Calculated properties

The (100) surface of Cd2OSe (space group Pnma) (12.0 Å film) was studied in HSE06 hybrid DFT, where its calculated energy gap equals 0.99 eV. tetragonal Al₂AgNi₃Ti₆ (space group I4mm) was studied in HSEsol, where its calculated energy gap equals 0.00 eV. Within HSE06 hybrid DFT, the (101̄1) surface plane of hexagonal Hg₂Yb (space group P6/mmm) (thickness t = 10.6 Å) is found to have a calculated energy gap of 0.00 eV. The (110) surface plane of cubic BiAgMg (space group F4̄3m) (thickness t = 21.1 Å) was studied in HSE06 hybrid DFT, where its calculated energy gap equals 0.00 eV. The (100) surface plane of tetragonal W₈V (space group I4/mmm) (thickness t = 4.7 Å) was studied in HISS, where its calculated energy gap equals 0.00 eV. Within DFT (PBEsol), Ta3Mo3C4N2 (space group P2) is found to have a calculated energy gap of 0.00 eV. Within HSE12s, the (100) surface of Ru2NiCuAl4 (space group I4mm) (6.0 Å film) is found to have a calculated energy gap of 0.00 eV. Within HSE06 hybrid DFT, tetragonal MoTi₃C₄ (space group I4/mmm) is found to have a calculated energy gap of 0.00 eV.